Compound	Method	Remark	log10 of the reverse rate coefficient in s⁻¹ per surface site at 300 °C, for unit coverages of the reacting species
the reaction cyclo[CH(SiI3)CHCHCHCH]* → (Cp)* + SiI3* on Ni/Si-terminated NiSi(010) (axes b < a < c)	harmonic transition-state theory on r2SCAN+rVV10//rev-vdW-DF2	the same calculation in rev-vdW-DF2 missed its lab check on barriers; an adsorbate has partly split	-7.5